{"formula": "rubidium hydrogen sulfide(112̄0) surface", "sg": "R3m", "case": "7.7 Å film", "xc": "HSE06", "calculated lowest direct band-gap energy E_dir [eV]": 3.779}